Computed values

Crystal, System, Theory, Remark, "Ga 2p3/2 core ionization energy (relative to the vacuum level of the surface with no adsorbate, calibrated using one experimental peak) [eV]"
bare amorphous InGaZnO4 substrate, "surface Ga atom (bonded to 4 O, and to F of the adsorbate; 2.2 Å below the adsorbate-free surface's top heavy atom) beside intact adsorbed SiF4, adsorbed at a surface density of 0.86 × 10¹⁴ per cm²", r2SCAN ΔSCF on r2SCAN+rVV10 geometries, "its lab check passed, but had no case like this; one small patch, and a learned potential made the glass; its calibration, in a metal, may not carry over", 1123.83
"bare, unpassivated (10-10) GaN", "surface Ga atom (bonded to 3 N, and to Cl of the adsorbate; 0.1 Å below the adsorbate-free surface's top heavy atom; one of 2 alike) beside the adsorbed product of the step MoO2Cl2 → MoO2Cl* + Cl*, adsorbed at a surface density of 1.01 × 10¹⁴ per cm²", HSE06 ΔSCF on r2SCAN+rVV10 geometries, "its lab check passed, but had no case like this; its calibration, in a metal, may not carry over; the product may have lower forms", 1121.84
"bare, unpassivated (110) GaAs", "surface Ga atom (bonded to 3 As, and to Cl of the adsorbate; 0.3 Å below the adsorbate-free surface's top heavy atom) beside the adsorbed product of the step HfCl4 → HfCl3* + Cl*, adsorbed at a surface density of 0.74 × 10¹⁴ per cm²", PBEsol ΔSCF on r2SCAN+rVV10 geometries, "its lab check passed, but had no case like this; its calibration, in a metal, may not carry over; the product may have lower forms", 1121.78